Calculated properties

Within r2SCAN with HSE06 band edges, a Mn interstitial defect (Mn_i) in polar orthorhombic zirconia (remark: a lower state may be missing; such peaks were too low in GaN) is found to have a photoluminescence peak energy for radiative recombination of a conduction-band electron with the defect in charge state +3 of 1.92 eV.
Within B2GP-PLYP-D3(BJ)//ωB97X-D3(BJ), the gas-phase dissociative ionization e⁻ + IrCp(CO)(N2) → IrCp(CO) + N2⁺ + 2 e⁻ (remark: not checked against measurements; a ground state's spin is unsure) is found to have a thermodynamic threshold (T = 0 K) of 17.21 eV.
A C atom (in C3H10N, which has no bond to the surface; bonded to 2 H, N and C) of reacted HNEtMe (turned into C3H10N (with H from the slab, with no bond to the surface)) on α-quartz SiO2(0001) with 9.7 geminal silanols per nm² (coverage 0.70 per nm²) was studied in PBEsol ΔSCF on r2SCAN+rVV10 geometries (remark: not checked against measurements; other products may be lower), where its core-level C 1s binding-energy shift (relative to C bonded to 2 H, N and C in gaseous HNEtMe) equals 1.11 eV.
the reaction C2HF3⁺(g) → C2F3(g) + H⁺(g) (parent molecule: trifluoroethylene) was studied in ωB97M-V//ωB97X-D3(BJ) (remark: not checked against measurements), where its energy of dissociation at 0 K equals 8.67 eV.
Within rev-vdW-DF2, the reaction (CH3)3CNH* → (CH3)3CN* + H* on Mo/Si-terminated tetragonal MoSi2(110) (remark: not checked against measurements) is found to have an energy of reaction with all species adsorbed separately of -0.64 eV.
the gas-phase reaction BCl2(OSiMe3) → BCl2 + OSiMe3 was studied in a collision-limit estimate on r2SCAN-D4//PBE0-D3(BJ) (remark: not checked against measurements), where its upper bound on log10(k∞/s⁻¹) at 200 °C equals -45.9, its upper bound on log10(k∞/s⁻¹) at 300 °C equals -34.4 and its upper bound on log10(k∞/s⁻¹) at 400 °C equals -26.3.
Within rev-vdW-DF2//PBE0-D3(BJ), the gas-phase reaction W((CH3)3CN)2(N(CH3)2)2 → W((CH3)3CN)(N(CH3)2)2 + (CH3)3CN (remark: not checked against measurements; a species has a lower, rearranged form) is found to have a heat of reaction, ΔH, at 298 K of 525.5 kJ mol⁻¹.
Within HSE06, t-phase Hf0.5Zr0.5O2 (P42/nmc) with 3.12% Co (cation-site basis) and 1.56% compensating O vacancies (O-site basis) (zero pressure, one Zr16Hf15CoO63 SQS) (remark: not checked against measurements; the cell is held, and may deform if free) is found to have a mean electronic dielectric constant of 4.56.
neutral Si–N hydrolysis of Si(OH)3-NHSiH3 (Si3N4 cluster model) in water (in neat water with 3 additional explicit waters, associative route) was studied in PBE0-D3(BJ)/SMD//B3LYP-D4 (remark: this method missed its lab check; the change with temperature is unreliable; ωB97M-V's Si-N barriers are far below those from measured etch rates), where its decadic logarithm of the Eyring–Polanyi rate per bond in s⁻¹ at 80 °C in neat water equals -1.0 and its decadic logarithm of the Eyring–Polanyi rate per bond in s⁻¹ at 160 °C in neat water equals -0.2.
NH adsorbed on fluorinated α-Al2O3(0001), with 15.3 bridging F per nm² (coverage 0.73 per nm², intact) was studied in HSE06-D3//r2SCAN+rVV10 (remark: not checked against measurements; at best metastable, as a reacted form is lower in r2SCAN+rVV10), where its E_slab+ads − E_slab − E_ads,free equals -0.11 eV.
A vacancy–B defect pair (V_Al–B_Al) in wurtzite aluminum nitride (charge state -2, total spin 1/2, approximate point group C1) was studied in HSE06, where its combined contribution of all aluminum atoms to the net spin magnetisation equals 0.01 electrons, its combined contribution of all boron atoms to the net spin magnetisation equals -0.01 electrons and its combined contribution of all nitrogen atoms to the net spin magnetisation equals 1.00 electrons.
Within B2GP-PLYP-D3(BJ)//ωB97X-D3(BJ), the gas-phase dissociative electron attachment e⁻ + BCl2(NEt2) → BCl(NEt2) + Cl⁻ (remark: not checked against measurements) is found to have a thermodynamic threshold (T = 0 K) of 1.60 eV.
Within harmonic transition-state theory on optB88-vdW//rev-vdW-DF2, W(CH3C(CH2)(CH3)N)((CH3)3CN)(ads) → W((CH3)3CN)(ads) + CH3C(CH2)(CH3)N(ads) on W(110) (remark: the same calculation in rev-vdW-DF2 missed its lab check on barriers; a ligand is bound by another atom than usual) is found to have a log10 of the forward rate coefficient in s⁻¹ at 200 °C of 6.5, a log10 of the forward rate coefficient in s⁻¹ at 300 °C of 7.9 and a log10 of the forward rate coefficient in s⁻¹ at 400 °C of 8.9.
Within PBEsol, orthorhombic Nb3B4 in Immm, orthorhombic (crystal structure from r²SCAN, cell edges a, b, c in order of increasing length) is found to have a ⟨vF⟩ of 6.92 ×10⁵ m/s.
Within r2SCAN with HSE06 band edges, a Li interstitial defect (Li_i) in alpha-silicon nitride (remark: the carriers may be the host's own; a lower state may be missing; a further charge may be stable) is found to have a stable dopant charge state q (the only one) of 1 e.
Within r2SCAN+rVV10, the etch step HCl(g) → Cl (on 1 Hf) + H (on 1 O) (HCl splitting its H-Cl bond, starting over Hf and O) on hydroxylated m-HfO2(001) [7.6 bridging OH nm⁻²] (simulation cell with a 1.06 nm² cross-section parallel to the surface) is found to have a ΔZPE of adsorption before reaction of 0.06 eV and a ΔE_ZPE for the reaction, from isolated reactants to product of 0.14 eV.
Within transition-state theory on r2SCAN+rVV10, bis(acetylacetonato)dioxomolybdenum adsorbed on a full inhibitor layer of butanethiol (bound by BuSH → C4H9S* + ½ H2; 5.9 per nm²) on bare molybdenum(110) (cell footprint 1.54 nm²) (remark: not checked against measurements; with estimated vibrations) is found to have an Arrhenius activation energy of molecular desorption at 250 °C of 0.70 eV, a log10 of the prefactor of molecular desorption in s⁻¹ at 250 °C of 18.6, a log10 of the rate coefficient for molecular desorption in s⁻¹ at 150 °C of 10.2, a log10 of the rate coefficient for molecular desorption in s⁻¹ at 250 °C of 11.8 and a log10 of the rate coefficient for molecular desorption in s⁻¹ at 350 °C of 12.9.
One hydrogen atom captured by a single vacancy in cubic niobium (Nb) in Im-3m, cubic (H at a site neighboring 5 Nb) was studied in r2SCAN+rVV10 on rescaled r2SCAN geometries, where its vacancy trapping energy of interstitial hydrogen neglecting zero-point energy (positive when trapping is favorable) equals 0.34 eV and its H–vacancy binding energy (relative to interstitial H, positive for attraction, with r2SCAN ZPE correction) equals 0.42 eV.
Within r2SCAN, cerium-doped ZrO2, antipolar orthorhombic phase (Pbca), dopant concentration 9.38% of cation sites (zero pressure, one Zr29Ce3O64 SQS) (remark: not checked against measurements) is found to have an energy above the polar orthorhombic phase (Pca2_1) of -4.1 meV per formula unit.
Sc on Si's site at the quadruple Shockley stacking fault (4,4) on (0001) in SiC in P63mc (4H polytype, Zhdanov numbers counted towards the Si face, charge -1) was studied in r2SCAN (VASP) (remark: not checked against measurements; uncertain by about 0.01 eV from the potential step across the fault), where its energy change on moving the guest from a bulk cubic site on its lower-energy side of the polar fault to the site nearest the fault plane (negative if bound) equals 0.383 eV and its energy change on moving the guest from a bulk cubic site on its lower-energy side of the polar fault to the lowest-energy site near the fault (negative if bound) equals 0.148 eV.
the formation of Mo(NH2)* and (CH3)3CNH* from Mo((CH3)3CNH)(NH2)* on the Mo/N-terminated (001) facet of β-phase Mo2N was studied in RPBE//rev-vdW-DF2 (remark: the program warned about an electronic state), where its activation barrier relative to the adsorbed reactant equals 1.24 eV.
An O atom (bonded to 3 In and 1 Zn; 2.82 Å from the defect) at an O vacancy (charge 0; the missing O was bonded to 1 In and 2 Zn; nearest metals Zn at 1.9 Å, In at 1.9 Å, Zn at 2.3 Å, Ga at 2.8 Å and Ga at 3.0 Å) in InGaZnO4 in the amorphous phase was studied in LAK on r2SCAN geometries (remark: such values missed their lab check; a learned potential made the glass), where its ¹⁷O C_Q equals -2.63 MHz.
Within PBEsol ΔSCF on r2SCAN+rVV10 geometries, an F atom (in C2H2F3O2; bonded to C; one of 3 alike) of reacted CF3COOH (turned into C2H2F3O2 (with H from the slab, on Si)) on H-terminated Si0.5Ge0.5(100)-(2×1) (one H per dimer atom) (coverage = 0.82/nm2) (remark: one random arrangement of the alloy; other products may be lower) is found to have a F 1s binding energy (referenced to the vacuum level of the adsorbate-free surface, calibrated to one measured line) of 692.91 eV.
Within r2SCAN+rVV10, one palladium atom on an unsupported, defect-free monolayer of InSe (remark: not checked against measurements) is found to have an energy barrier for passing through the monolayer from its lowest-energy site of 1.33 eV.